Simulation summary

Formula & Space group & Case & Functional & a-axis length [Å] & Unit-cell edge length c [Å] & Average distance from the dopant site to its 12 nearest neighbors [Å] & Volumetric strain based on volume per atom [%] \\
\hline
AlB2-type chromium diboride & P6/mmm, no. 191 & Sb(Cr), 1 of 8 replaced & r²SCAN & 3.002 & 3.255 & 2.485 & 8.188 \\